DFT results

HSE06 predicts that the (100) surface of ordered In$_{0.8}$Ga$_{0.2}$P$_{0.8}$As$_{0.2}$ [Imm2, No. 44] (thickness t = 4.1 Å) has a valence band maximum below the vacuum level of 5.59 eV.
HSE06 gives the (001) surface of TbAgTe2 [P-421m] (9.4 Å film) (remark: not the ground state) a valence band maximum below the vacuum level of 5.69 eV.
optB88-vdW gives the (110) surface of K$_{2}$LiGaAs$_{2}$ (potassium lithium gallium arsenide) [Cmce, No. 64] (thickness t = 14.4 Å) a valence band maximum below the vacuum level of 3.56 eV.
HSE06 predicts that the (001) surface of Ca2WO5 [C2] (16.1 Å film) has a valence band maximum below the vacuum level of 6.30 eV.
HSE06 gives the (110) surface of antifluorite Rb$_{2}$O [Fm$\bar{3}$m, No. 225] (thickness t = 19.0 Å) a valence band maximum below the vacuum level of 2.72 eV.
sX-LDA predicts that the (110) surface of In$_{2}$GeS [I$\bar{4}$2d, No. 122] (thickness t = 4.2 Å) has a valence band maximum below the vacuum level of 5.27 eV.
HISS gives the (100) surface of Cu$_{2}$CdSiS$_{4}$ [I$\bar{4}$2m, No. 121] (thickness t = 10.8 Å) a valence band maximum below the vacuum level of 7.14 eV.
PBEsol gives a (10$\bar{1}$0) slab of CdSe (cadmium selenide) (~11 Å thick, outermost Se replaced by Te) a valence band maximum below the vacuum level of 5.10 eV.